At the DFT (r2SCAN) level, B on Ga's site next to Cu on Ga's site in zinc-blende GaAs (F-43m) (charge -1, Cs symmetry, local vibrational mode: the highest of 3) shows a proportion of the vibrational mode's kinetic energy localised on the boron of the defect of 0.94, a fractional contribution to the kinetic energy of the mode from one arsenic atom located 2.15 Å from the defect boron of 0.04 and an angle between ⟨110⟩ and the displacement of the defect B atom of 17 degrees.